DFT results

RPBE//rev-vdW-DF2 run on surface decomposition of Mo(NO)* to Mo* + NO* over Mo(110) (remark: this method puts whole depositions too far uphill; a ligand is bound by another atom than usual) finished: reaction energy (each species adsorbed separately) = -0.03 eV
r2SCAN+rVV10//rev-vdW-DF2 run on carbon-depositing step CCCC* → CCC* + C* on mixed aluminum/scandium-terminated Al₃Sc(111) (remark: not checked against measurements; an adsorbed atom has sunk below the surface) finished: reaction energy (each species adsorbed separately) = -0.66 eV